First-principles data

HSE06 on r²SCAN geometries run on amorphous InGaZnO_x (In/Ga/Zn molar ratio 3/1/1), O atom (bonded to 2 In and 2 Zn at 2.02 to 2.10 Å), quenched sample no. 5, free of defects (remark: such values missed their lab check; a learned potential made the glass) finished: C_Q(¹⁷O) = 2.36 MHz
DFT (r2SCAN) run on amorphous InGaZnO_x (In/Ga/Zn molar ratio 4/1/1), O atom (bonded to 3 In, 1 Ga and 1 Zn; to 3 In and 1 Ga without the defect; 2.82 Å from the defect) at an O vacancy holding one H (charge -1; as H on metal; the missing O was bonded to 3 In and 1 Zn; nearest metals In at 1.9 Å, Zn at 2.2 Å, In at 2.3 Å, In at 2.5 Å and Ga at 3.2 Å) (remark: such values missed their lab check; a learned potential made the glass; it may ionize in a larger cell; metals trap two of the electrons, and in HSE06 such forms are almost never as stable as charge +1) finished: C_Q(¹⁷O) = -1.88 MHz, η (EFG) = 0.69
LAK on r²SCAN geometries run on amorphous In-Zn oxide (In:Zn = 2:1), O atom (bonded to 4 In; 2.80 Å from the defect) at an O vacancy with one H 2.7 Å away (charge -1; as H on metal; the missing O was bonded to 3 In and 1 Zn; the metals nearest to the vacant site are In at 1.5 Å, In at 2.1 Å, Zn at 2.2 Å, In at 2.4 Å and In at 3.7 Å) (remark: such values missed their lab check; a learned potential made the glass; it may ionize in a larger cell; metals trap two of the electrons, and in HSE06 such forms are almost never as stable as charge +1) finished: C_Q(¹⁷O) = 2.61 MHz
HSE06 on r²SCAN geometries run on a-InGaO (In:Ga = 1:5), O atom (bonded to 3 Ga; 3.23 Å from the defect) at an O vacancy with two H 4.0 and 5.8 Å away (charge +2; as one H on metal and a hydroxyl; the missing O was bonded to 3 Ga; the metals nearest to the vacant site are Ga at 2.1 Å, Ga at 2.2 Å, Ga at 2.6 Å, Ga at 2.8 Å and Ga at 3.0 Å) (remark: such values missed their lab check; a learned potential made the glass; includes a lasting rearrangement of the glass) finished: C_Q(¹⁷O) = 5.05 MHz
HSE06 on r²SCAN geometries run on a-GaZnO (Ga:Zn = 1:1), O atom (bonded to 3 Ga; 2.64 Å from the defect) at an O vacancy holding one H (charge +1; as H on metal; the missing O was bonded to 2 Ga and 1 Zn; nearest metals Ga at 1.8 Å, Zn at 2.0 Å, Ga at 2.8 Å, Ga at 3.5 Å and Ga at 3.6 Å) (remark: such values missed their lab check; a learned potential made the glass) finished: C_Q(¹⁷O) = 4.27 MHz
LAK on r²SCAN geometries run on amorphous In2O3, O atom (bonded to 4 In; 3.61 Å from the defect) at interstitial H (charge -1; as H on metal; nearest metals In at 1.7 Å, In at 3.1 Å, In at 3.1 Å, In at 3.2 Å and In at 3.5 Å) (remark: such values missed their lab check; a learned potential made the glass; usually not the lowest form at this charge; includes a lasting rearrangement of the glass; the sign means little, as η is near 1) finished: C_Q(¹⁷O) = 1.93 MHz
HSE06 on r²SCAN geometries run on a-GaZnO (Ga:Zn = 2:1), O atom (bonded to 2 Ga and 1 Zn; 3.35 Å from the defect) at interstitial H (charge -1; as a hydroxyl; nearest metals Ga at 2.4 Å, Zn at 2.6 Å, Zn at 2.7 Å, Zn at 3.1 Å and Ga at 3.2 Å) (remark: such values missed their lab check; a learned potential made the glass; metals trap two of the electrons) finished: C_Q(¹⁷O) = 5.71 MHz
LAK on r²SCAN geometries run on amorphous InGaZnO_x (In/Ga/Zn molar ratio 3/2/1), O atom (bonded to 1 In, 2 Ga and 1 Zn; 2.45 Å from the defect) at interstitial H (charge -1; as H on metal; nearest metals Ga at 1.7 Å, In at 2.1 Å, In at 2.1 Å, In at 2.9 Å and Ga at 3.2 Å) (remark: such values missed their lab check; a learned potential made the glass; usually not the lowest form at this charge) finished: C_Q(¹⁷O) = 2.20 MHz